First-principles data

* a-InGaZnO4 obtained at a quenching rate of 270 K ps⁻¹, O atom (bonded to 1 In, 1 Ga and 1 Zn; 3.41 Å from the defect) at interstitial H (charge -1; as a hydroxyl; nearest metals Ga at 2.4 Å, In at 2.5 Å, Zn at 2.6 Å, In at 2.7 Å and Zn at 2.7 Å): r²SCAN (remark: not checked against measurements; a learned potential made the glass; it may ionize in a larger cell; metals trap two of the electrons, and in HSE06 such forms are almost never as stable as charge +1; includes a lasting rearrangement of the glass; without the cell's charged background, about 0.2 eV higher per unit of positive charge; with the core hole its sign may differ) initial-state O 1s core-level binding energy shift relative to the O average in the defect-free film -0.16 eV, O 1s binding energy shift in the initial-state approximation, relative to the same atom without the defect 0.29 eV